DFT results

formula	case	functional	remark	result
a-HfO2 slab with 6.7 surface OH per nm²	reaction HfCl4 → HfCl3* + Cl* at a full inhibitor layer of 1,2-ethanedithiol (bound by ethanedithiol + OH* → C2H5S2* + H2O; 3.3 per nm²), less one molecule per cell,, in-plane cell area 1.19 nm²	HSE06-D3(BJ)//r2SCAN+rVV10	not checked against measurements; one patch of a glass that a learned potential made; the inhibitors move aside, over an unknown barrier; the top may be a constrained point on the way into the layer	transition-state energy (relative to the separated reactants) -1.09 eV; shift of the transition-state energy by the inhibitor (inhibited less uninhibited surface, each at its best site) 1.28 eV
amorphous SiO2 with 4.1 OH per nm²	reaction CCTBA → Co2(CO)5(C6H10)* + CO (CCTBA = dicobalt hexacarbonyl tert-butylacetylene) at a full inhibitor layer of (dimethylamino)trimethylsilane (bound by SiMe3(NMe2) + H* → SiC3H9* + C2H7N; 2.8 per nm²), 1.45 nm² cell	optB88-vdW//r2SCAN+rVV10	not checked against measurements; from a constrained structure, not a true saddle; one patch of a glass that a learned potential made; the slab has a lower form	transition-state energy (relative to the separated reactants) 3.17 eV; activation barrier (from the adsorbed state) 4.08 eV; shift of the transition-state energy by the inhibitor (inhibited less uninhibited surface, each at its best site) 2.91 eV
bare W(110)	reaction MoF6 → MoF5* + F* at a full inhibitor layer of (dimethylamino)trimethylsilane (bound by SiMe3(NMe2) → SiC5H14N* + ½ H2; 2.0 per nm²), 1.48 nm² cell	optB88-vdW//r2SCAN+rVV10	not checked against measurements; the inhibitors move aside, over an unknown barrier	reaction energy (from the separated reactants to the adsorbed products) -3.99 eV
pristine TiN(100)	reaction RuO4 → RuO3* + O* at a full inhibitor layer of iodoethane (bound by EtI → C2H5* + I*; 1.7 per nm²), less one molecule per cell,, 1.78 nm² supercell, gas pressure 10 Pa	transition-state theory on optB88-vdW//r2SCAN+rVV10	not checked against measurements; from a constrained structure, not a true saddle; its electronic state is in doubt; no saddle was found; other bonds change too; with estimated vibrations	log10 of the net rate per site in s⁻¹, ignoring competing reactions (150 °C) 4.3; log10 of the net rate per site in s⁻¹, ignoring competing reactions (250 °C) 4.3; log10 of the net rate per site in s⁻¹, ignoring competing reactions (350 °C) 4.2